First-principles data

r2SCAN on r2SCAN+rVV10 geometries gives a t-HfO2 (001) slab in vacuum (P42/nmc, 6 cation layers) (reference cell for hkl: 3.6 × 3.6 × 5.2 Å, O → NH substitutions per face: 1 per 25 Å²) (remark: not checked against measurements; it may have no barrier to the lower form; sensitive to the arrangement of H; only metastable) a magnitude of the difference between its faces' vacuum levels of 0.00 eV.